DFT results

Al4SbP3 [P-43m, #215], -1% [001] uniaxial strain by GFN1-xTB (tight binding) → frequency of the lowest Γ-point optical mode (negative values denote imaginary frequencies) 72.92 cm^-1
orthorhombic tridymite (silicon(IV) oxide) [C2221, #20], +2.4% axial strain along [100] at fixed cross-section by DFT-PBE → mean nearest-neighbour distance 1.619 angstrom, min. Si–1NN distance 1.613 angstrom, d_max from Si to its first coordination shell 1.626 angstrom
Nb3W3Co6Ni [Cm, #8] by DFT-PBEsol → theoretical bandgap energy 0.00 eV
PbSrHf2O6 [I-42m, #121] by DFT (r2SCAN) → theoretical direct gap Eg,dir 3.966 eV